DFT results

amorphous In-Ga-Zn-O (In:Ga:Zn = 4:2:3), O atom (neighbours Ga at 1.89 Å (which has 5 O), Zn at 2.08 Å (5 O), In at 2.10 Å (6 O), In at 2.26 Å (6 O)), defect-free, quenched sample 4, 1 eV broadening, energy scale calibrated to ZnO's measured peak by LAK with a full core hole on r2SCAN geometries (remark: not checked against measurements; a learned potential made the glass) => peak cross-section of the O K-edge absorption (1st of 5 peaks) 1.14 Mb, peak cross-section of the O K-edge absorption (2nd of 5 peaks) 0.58 Mb, peak cross-section of the O K-edge absorption (3rd of 5 peaks) 0.68 Mb, peak cross-section of the O K-edge absorption (4th of 5 peaks) 0.64 Mb, peak cross-section of the O K-edge absorption (5th of 5 peaks) 0.41 Mb
amorphous indium zinc oxide with an atomic In:Zn ratio of 1:1, O atom (neighbours Zn at 1.90 Å (which has 4 O), In at 2.23 Å (6 O), In at 2.31 Å (5 O), In at 2.32 Å (6 O)), defect-free, quenched sample 4, 1 eV broadening, energy scale calibrated to ZnO's measured peak by r2SCAN with a full core hole (remark: not checked against measurements; a learned potential made the glass) => peak cross-section of the O K-edge absorption (1st of 3 peaks) 0.95 Mb, peak cross-section of the O K-edge absorption (2nd of 3 peaks) 0.66 Mb, peak cross-section of the O K-edge absorption (3rd of 3 peaks) 0.38 Mb
am-Ga2O3, O atom (neighbours Ga at 1.83 Å (which has 4 O), Ga at 1.90 Å (5 O), Ga at 1.99 Å (5 O)), defect-free, quenched sample 2, 1 eV broadening, energy scale calibrated to ZnO's measured peak by LAK with a full core hole on r2SCAN geometries (remark: not checked against measurements; a learned potential made the glass) => peak cross-section of the O K-edge absorption (1st of 2 peaks) 0.99 Mb, peak cross-section of the O K-edge absorption (2nd of 2 peaks) 1.23 Mb
amorphous In-Ga-Zn-O (In:Ga:Zn = 2:1:2), O atom (neighbours Zn at 1.91 Å (which has 4 O), Zn at 2.08 Å (4 O), In at 2.09 Å (5 O), In at 2.22 Å (5 O)), defect-free, quenched sample 3, 1 eV broadening, energy scale calibrated to ZnO's measured peak by LAK with a full core hole on r2SCAN geometries (remark: not checked against measurements; a learned potential made the glass) => peak cross-section of the O K-edge absorption (1st of 3 peaks) 0.99 Mb, peak cross-section of the O K-edge absorption (2nd of 3 peaks) 0.82 Mb, peak cross-section of the O K-edge absorption (3rd of 3 peaks) 0.54 Mb
amorphous In-Ga-Zn oxide (In:Ga:Zn = 1:1:2), O atom (neighbours Ga at 1.86 Å (which has 4 O), In at 2.08 Å (5 O), In at 2.09 Å (5 O)), defect-free, quenched sample 3, 1 eV broadening, energy scale calibrated to ZnO's measured peak by r2SCAN with half a core hole (remark: not checked against measurements; a learned potential made the glass) => peak cross-section of the O K-edge absorption (1st of 3 peaks) 1.09 Mb, peak cross-section of the O K-edge absorption (2nd of 3 peaks) 1.04 Mb, peak cross-section of the O K-edge absorption (3rd of 3 peaks) 1.14 Mb
am-InGaZnO4, O atom (neighbours Ga at 1.88 Å (which has 4 O), Ga at 1.95 Å (5 O), Zn at 2.03 Å (4 O), In at 2.14 Å (5 O)), defect-free, quenched sample 8, 1 eV broadening, energy scale calibrated to ZnO's measured peak by r2SCAN with half a core hole (remark: not checked against measurements; a learned potential made the glass) => peak cross-section of the O K-edge absorption (the only peak) 1.38 Mb
amorphous In-Ga-Zn-O (In:Ga:Zn = 5:1:3), O atom (neighbours Zn at 1.98 Å (which has 6 O), In at 2.07 Å (6 O), In at 2.11 Å (6 O)), defect-free, quenched sample 1, 1 eV broadening, energy scale calibrated to ZnO's measured peak by r2SCAN with half a core hole (remark: not checked against measurements; a learned potential made the glass) => peak cross-section of the O K-edge absorption (1st of 5 peaks) 0.90 Mb, peak cross-section of the O K-edge absorption (2nd of 5 peaks) 0.76 Mb, peak cross-section of the O K-edge absorption (3rd of 5 peaks) 0.76 Mb, peak cross-section of the O K-edge absorption (4th of 5 peaks) 0.73 Mb, peak cross-section of the O K-edge absorption (5th of 5 peaks) 0.76 Mb
amorphous In-Ga-Zn-O (In:Ga:Zn = 3:1:2), O atom (neighbours Zn at 1.93 Å (which has 5 O), In at 2.10 Å (6 O), In at 2.16 Å (5 O), In at 2.21 Å (5 O)), defect-free, quenched sample 3, 1 eV broadening, energy scale calibrated to ZnO's measured peak by r2SCAN with half a core hole (remark: not checked against measurements; a learned potential made the glass) => peak cross-section of the O K-edge absorption (1st of 4 peaks) 0.90 Mb, peak cross-section of the O K-edge absorption (2nd of 4 peaks) 0.92 Mb, peak cross-section of the O K-edge absorption (3rd of 4 peaks) 0.61 Mb, peak cross-section of the O K-edge absorption (4th of 4 peaks) 0.45 Mb
amorphous In-Ga-Zn-O (In:Ga:Zn = 1:1:4), O atom (neighbours Ga at 1.89 Å (which has 4 O), Zn at 2.03 Å (4 O), Ga at 2.15 Å (5 O), In at 2.17 Å (5 O)), defect-free, quenched sample 3, 1 eV broadening, energy scale calibrated to ZnO's measured peak by r2SCAN with half a core hole (remark: not checked against measurements; a learned potential made the glass) => peak cross-section of the O K-edge absorption (1st of 4 peaks) 1.16 Mb, peak cross-section of the O K-edge absorption (2nd of 4 peaks) 1.04 Mb, peak cross-section of the O K-edge absorption (3rd of 4 peaks) 0.84 Mb, peak cross-section of the O K-edge absorption (4th of 4 peaks) 0.52 Mb
amorphous In-Ga-Zn oxide (In:Ga:Zn = 1:2:1), O atom (of a hydroxyl; neighbours Zn at 1.99 Å (which has 4 O), Zn at 2.03 Å (4 O), Zn at 2.09 Å (4 O); H at 0.967 Å; 0.97 Å from the defect) at interstitial H (charge +1; as a hydroxyl; nearest metals Zn at 2.5 Å, Zn at 2.5 Å, Zn at 2.5 Å, Ga at 3.2 Å and Ga at 3.2 Å), 1 eV broadening, energy scale calibrated to ZnO's measured peak by r2SCAN with half a core hole (remark: not checked against measurements; a learned potential made the glass) => peak cross-section of the O K-edge absorption (1st of 2 peaks) 1.44 Mb, peak cross-section of the O K-edge absorption (2nd of 2 peaks) 0.70 Mb
amorphous indium gallium oxide with an atomic In:Ga ratio of 3:1, O atom (neighbours Ga at 1.91 Å (which has 5 O), In at 2.09 Å (5 O), In at 2.35 Å (6 O), In at 2.40 Å (6 O); 2.88 Å from the defect) at an O vacancy (charge +2; the missing O was bonded to 2 In and 1 Ga; nearest metals In at 2.1 Å, Ga at 2.4 Å, In at 2.8 Å, In at 3.1 Å and In at 3.5 Å), 1 eV broadening, energy scale calibrated to ZnO's measured peak by r2SCAN with a full core hole (remark: not checked against measurements; a learned potential made the glass; includes a lasting rearrangement of the glass) => peak cross-section of the O K-edge absorption (1st of 5 peaks) 0.91 Mb, peak cross-section of the O K-edge absorption (2nd of 5 peaks) 0.93 Mb, peak cross-section of the O K-edge absorption (3rd of 5 peaks) 0.67 Mb, peak cross-section of the O K-edge absorption (4th of 5 peaks) 0.54 Mb, peak cross-section of the O K-edge absorption (5th of 5 peaks) 0.35 Mb
amorphous In-Ga-Zn-O (In:Ga:Zn = 1:3:2), O atom (neighbours Ga at 1.79 Å (which has 4 O), Zn at 1.93 Å (5 O), Zn at 1.94 Å (4 O)), defect-free, quenched sample 2, 1 eV broadening, energy scale calibrated to ZnO's measured peak by r2SCAN with half a core hole (remark: not checked against measurements; a learned potential made the glass) => peak cross-section of the O K-edge absorption (1st of 2 peaks) 1.01 Mb, peak cross-section of the O K-edge absorption (2nd of 2 peaks) 1.19 Mb
amorphous indium zinc oxide with an atomic In:Zn ratio of 1:3, O atom (neighbours Zn at 2.04 Å (which has 4 O), Zn at 2.04 Å (5 O), In at 2.14 Å (6 O), In at 2.16 Å (6 O)), defect-free, quenched sample 3, 1 eV broadening, energy scale calibrated to ZnO's measured peak by LAK with a full core hole on r2SCAN geometries (remark: not checked against measurements; a learned potential made the glass) => peak cross-section of the O K-edge absorption (the only peak) 0.98 Mb
amorphous In-Ga-Zn-O (In:Ga:Zn = 3:1:1), O atom (neighbours In at 2.01 Å (which has 5 O), In at 2.07 Å (5 O), In at 2.08 Å (6 O); 2.83 Å from the defect) at an O vacancy (charge 0; the missing O was bonded to 3 In; nearest metals In at 1.7 Å, In at 1.8 Å, In at 2.2 Å, In at 3.2 Å and Ga at 3.6 Å), 1 eV broadening, energy scale calibrated to ZnO's measured peak by r2SCAN with half a core hole (remark: not checked against measurements; a learned potential made the glass) => peak cross-section of the O K-edge absorption (1st of 3 peaks) 0.89 Mb, peak cross-section of the O K-edge absorption (2nd of 3 peaks) 0.78 Mb, peak cross-section of the O K-edge absorption (3rd of 3 peaks) 0.89 Mb
amorphous In-Ga-Zn-O (In:Ga:Zn = 2:1:1), O atom (neighbours Ga at 1.86 Å (which has 5 O), Zn at 1.87 Å (4 O), In at 2.05 Å (5 O); 2.51 Å from the defect) at an O vacancy (charge +2; the missing O was bonded to 2 In and 2 Zn; nearest metals Zn at 2.2 Å, Zn at 2.4 Å, In at 2.5 Å, In at 2.7 Å and Ga at 2.9 Å), 1 eV broadening, energy scale calibrated to ZnO's measured peak by r2SCAN with a full core hole (remark: not checked against measurements; a learned potential made the glass; includes a lasting rearrangement of the glass) => peak cross-section of the O K-edge absorption (1st of 5 peaks) 0.82 Mb, peak cross-section of the O K-edge absorption (2nd of 5 peaks) 0.86 Mb, peak cross-section of the O K-edge absorption (3rd of 5 peaks) 0.56 Mb, peak cross-section of the O K-edge absorption (4th of 5 peaks) 0.59 Mb, peak cross-section of the O K-edge absorption (5th of 5 peaks) 0.54 Mb
amorphous In-Ga-Zn oxide (In:Ga:Zn = 1:3:6), O atom (neighbours Ga at 1.80 Å (which has 4 O), Zn at 1.90 Å (4 O), Zn at 2.13 Å (5 O)), defect-free, quenched sample 2, 1 eV broadening, energy scale calibrated to ZnO's measured peak by r2SCAN with half a core hole (remark: not checked against measurements; a learned potential made the glass) => peak cross-section of the O K-edge absorption (1st of 3 peaks) 0.87 Mb, peak cross-section of the O K-edge absorption (2nd of 3 peaks) 1.00 Mb, peak cross-section of the O K-edge absorption (3rd of 3 peaks) 0.40 Mb
amorphous In-Ga-Zn oxide (In:Ga:Zn = 5:1:6), O atom (neighbours Ga at 1.85 Å (which has 4 O), Zn at 2.03 Å (4 O), In at 2.12 Å (5 O); 3.22 Å from the defect) at an O vacancy (charge 0; the missing O was bonded to 3 In; nearest metals In at 1.3 Å, In at 2.2 Å, In at 3.0 Å, Zn at 3.3 Å and In at 3.3 Å), 1 eV broadening, energy scale calibrated to ZnO's measured peak by r2SCAN with half a core hole (remark: not checked against measurements; a learned potential made the glass; includes a lasting rearrangement of the glass) => peak cross-section of the O K-edge absorption (1st of 4 peaks) 0.97 Mb, peak cross-section of the O K-edge absorption (2nd of 4 peaks) 1.02 Mb, peak cross-section of the O K-edge absorption (3rd of 4 peaks) 0.87 Mb, peak cross-section of the O K-edge absorption (4th of 4 peaks) 0.47 Mb
amorphous In2O3, O atom (neighbours In at 2.07 Å (which has 5 O), In at 2.08 Å (6 O), In at 2.10 Å (5 O); 2.94 Å from the defect) at an O vacancy (charge +2; the missing O was bonded to 3 In; nearest metals In at 2.4 Å, In at 2.6 Å, In at 2.8 Å, In at 3.8 Å and In at 3.9 Å), 1 eV broadening, energy scale calibrated to ZnO's measured peak by r2SCAN with half a core hole (remark: not checked against measurements; a learned potential made the glass) => peak cross-section of the O K-edge absorption (1st of 4 peaks) 0.97 Mb, peak cross-section of the O K-edge absorption (2nd of 4 peaks) 0.82 Mb, peak cross-section of the O K-edge absorption (3rd of 4 peaks) 0.76 Mb, peak cross-section of the O K-edge absorption (4th of 4 peaks) 0.68 Mb
amorphous In-Ga-Zn oxide (In:Ga:Zn = 4:1:1), O atom (of a hydroxyl; neighbours In at 2.12 Å (which has 6 O), In at 2.20 Å (6 O), In at 2.38 Å (6 O); H at 0.984 Å; 0.98 Å from the defect) at interstitial H (charge +1; as a hydroxyl; nearest metals In at 2.7 Å, In at 2.7 Å, In at 2.8 Å, In at 3.0 Å and In at 3.1 Å), 1 eV broadening, energy scale calibrated to ZnO's measured peak by r2SCAN with a full core hole (remark: not checked against measurements; a learned potential made the glass; the structure isn't a minimum in HSE06; includes a lasting rearrangement of the glass) => peak cross-section of the O K-edge absorption (1st of 2 peaks) 1.27 Mb, peak cross-section of the O K-edge absorption (2nd of 2 peaks) 0.47 Mb
amorphous indium gallium oxide with an atomic In:Ga ratio of 1:1, O atom (neighbours Ga at 1.82 Å (which has 4 O), In at 2.04 Å (4 O), In at 2.16 Å (5 O)), defect-free, quenched sample 2, rearranged to a lower form, 1 eV broadening, energy scale calibrated to ZnO's measured peak by LAK with a full core hole on r2SCAN geometries (remark: not checked against measurements; a learned potential made the glass) => peak cross-section of the O K-edge absorption (1st of 3 peaks) 0.99 Mb, peak cross-section of the O K-edge absorption (2nd of 3 peaks) 0.82 Mb, peak cross-section of the O K-edge absorption (3rd of 3 peaks) 0.39 Mb